compound; symmetry; functional; remark; result
Na2AgPbCl8; P-1; hybrid DFT (HSE06); -; "max. abs. magnetic moment per Ag atom (within atomic spheres) 0.42 μB; max. abs. magnetic moment per Cl atom (within atomic spheres) 0.12 μB"
PbMn3(PO4)3; Imma; r²SCAN+U; -; "average Pb Bader charge 1.55 e; average Mn Bader charge 1.72 e; average P Bader charge 3.86 e; average O Bader charge -1.52 e"
Na2MnAlS4; I-4; DFT (r2SCAN); -; "mean Bader atomic volume of sodium 10.0 Å³; mean Bader atomic volume of manganese 12.7 Å³; mean Bader atomic volume of aluminum 5.2 Å³; mean Bader atomic volume of sulfur 33.6 Å³"
V4Mo5; C2/m; DFT (r2SCAN); -; formation energy per atom -0.14 eV/atom
Nb5Te8; C2/m; r²SCAN+rVV10; -; "mean Bader atomic volume of niobium 16.1 Å³; mean Bader atomic volume of tellurium 32.1 Å³"
NdMg2Ni9; R-3m; DFT (r2SCAN); 4f moments left out; "logarithmic volume derivative of the magnetic moment 1.34; hydrostatic bulk modulus 144 GPa"
Li5V7O12; P1; r²SCAN+U; -; "mean Bader atomic volume of lithium 2.8 Å³; mean Bader atomic volume of vanadium 8.1 Å³; mean Bader atomic volume of oxygen 12.0 Å³"
Na3AgU2S6; C2/m; DFT (r2SCAN); -; "volume magnetization μ0M 0.17 T; degree of spin polarisation at the Fermi energy 100 %"
NiPdZn2; P4/mmm; DFT (r2SCAN); -; "color coordinate L* 81; CIELAB a* 0.00; b* (CIELAB color) 4; C* 4"
CuIn2Se2S2; C2; r²SCAN+rVV10; -; "site-resolved magnetic moment (Cu) 0.19 μB; site-resolved magnetic moment (Se) 0.07 μB; site-resolved magnetic moment (S) 0.04 μB"
K3ScU2Se6; C2/m; r²SCAN+rVV10; -; "mean Bader atomic volume of potassium 21.3 Å³; mean Bader atomic volume of scandium 11.5 Å³; mean Bader atomic volume of uranium 22.6 Å³; mean Bader atomic volume of selenium 37.6 Å³"
Zr2TaRh; P4/mmm; DFT (r2SCAN); -; "DOS at the Fermi level (SOC included) 0.75 per eV per atom; E_coh with spin-orbit coupling 6.38 eV/atom"
V6GaP; Pm-3; DFT (r2SCAN); -; "volume magnetization μ0M 0.11 T; degree of spin polarisation at the Fermi energy -35 %"
C15 TaCo2; -; DFT (r2SCAN); -; "logarithmic volume derivative of the magnetic moment 1.15; hydrostatic bulk modulus 231 GPa"
Y3RhPt2Ga2Sn; Amm2; DFT (r2SCAN); metallic, and in good metals electrons carry most of the heat; "B/G 2.82; speed of sound (longitudinal) 4.28 km s⁻¹; S-wave velocity VS 2.10 km s⁻¹; Debye sound velocity vD 2.36 km s⁻¹; Debye temp. 258 K; minimum phonon thermal conductivity 0.64 W/(m K)"
TaPd7Pt4; P-1; DFT (r2SCAN); -; formation energy per atom -0.27 eV/atom